Computed values

zinc-blende aluminum arsenide (F-43m), cobalt substitutional on aluminum, charge state -1, 3 unpaired electrons, free-carrier scattering neglected by PBEsol (partly with r²SCAN force constants) + T-matrix and Boltzmann transport (remark: the same calculation in r2SCAN missed its lab check on dopants that give free carriers; the defect's scattering is probably a little low; leaves out scattering by the defect's spin or reorientation) => threshold defect concentration (lowering the lattice thermal conductivity at 300 K by 10%) 2.5e+19 cm⁻³, threshold defect concentration (lowering the lattice thermal conductivity at 300 K by 50%) 3.5e+20 cm⁻³